InGaZnO4 in a low-density amorphous state at 5.24 g/cm³, O atom (bonded to 1 In, 2 Ga and 1 Zn; 3.18 Å from the defect) at interstitial H (charge -1; as a hydroxyl; nearest metals Ga at 2.4 Å, Zn at 2.8 Å, In at 2.9 Å, Ga at 3.0 Å and Ga at 3.2 Å) by LAK on r²SCAN geometries (remark: such values missed their lab check; a learned potential made the glass; it may ionize in a larger cell; metals trap two of the electrons, and in HSE06 such forms are almost never as stable as charge +1; includes a lasting rearrangement of the glass) -> ¹⁷O quadrupole coupling constant (C_Q) -1.66 MHz